monoclinic SrCaMg5Ag [#6] by GGA-PBEsol → E_f -0.1 eV atom⁻¹
tetragonal K2OsO2Cl4 [#139], (101)-oriented surface, 5.4 Å film by LDA (remark: doubtful: it includes the strain energy of another functional's geometry) → γ_surf 0.1 J m⁻²
hexagonal Co3PtNi3 [#176], (0001)-oriented surface, 4.1 Å film by r²SCAN → ⟨dNN⟩ 2.433 Å, film thickness t from the outermost nuclear positions 2.404 Å, shortest interatomic distance 2.404 Å
cubic HfFe5 [#216], Cu_Fe (16-fold site), 1 in 20 by r²SCAN → D(E) averaged from about 0.4 eV below to about 0.4 eV above EF 0.549 states/eV per atom, spin polarization around the Fermi energy -38.92 %, net spin magnetic moment per cell 43.45 μ_B, highest spin moment of any atom 3.034 μ_B
orthorhombic Zr2VCN2 [#44] by MACE-MPA-0 (machine-learned potential) → incompressibility 224 GPa
two-layer pseudowollastonite (CaSiO3) by OFR2 (remark: doubtful: it includes the strain energy of another functional's geometry) → E_f -3.0 eV atom⁻¹; vs experiment: formation enthalpy = -377.4 kcal/mol (α (pseudowollastonite), 298 K)
Zr5GaCd2 [I4/mcm] by r²SCAN → lattice parameter a 11.24 Å, cell parameter along the c axis 5.431 Å, calculated density 7.271 g cm⁻³, ⟨dNN⟩ 2.855 Å, average bond length from Cd to its 10 closest atoms 3.072 Å
monoclinic K2ZnTe2 [#15], Te_Zn⁰, 30-atom cell, from the pure elements by optB88-vdW (remark: doubtful: it includes the strain energy of another functional's geometry) → formation energy E_f 2.2 eV
tetragonal ZnAs2 [#96], (001)-oriented surface, 4.8 Å film by HSE06 → theoretical lowest direct bandgap 2.320 eV; vs experiment: bulk ZnAs2 (P21/c): band gap = 0.92 eV
hexagonal Mg7Ga4 [#187], Si_Ga (11-fold site), 1 in 12 by GGA-PBEsol → D(E) averaged from about 0.4 eV below to about 0.4 eV above EF 0.314 states/eV per atom
trigonal SrMgZn2Ge2 [#164], (11-20)-oriented surface, 4.3 Å film by r²SCAN+SOC → D(E) averaged from about 0.2 eV below to about 0.2 eV above EF 0.146 states/eV per atom
hexagonal Cu2Sn3 [#194] by LDA (remark: doubtful: it includes the strain energy of another functional's geometry) → E_f 0.0 eV atom⁻¹
tetragonal TiAlIr2Co8 [#115] by LDA → D(E) averaged from about 0.4 eV below to about 0.4 eV above EF 1.273 states/eV per atom, spin polarization around the Fermi energy -58.41 %, highest spin moment of any atom 1.561 μ_B
skutterudite RhAs3, Co_Rh, 1 in 8 by rVV10 → substitution energy 0.6 eV
Zn5SeTe4 [I-4m2] by r²SCAN → theoretical band gap Eg 1.6 eV
orthorhombic MgZnS2 [#62] by HSE06 → theoretical band gap Eg 3.6 eV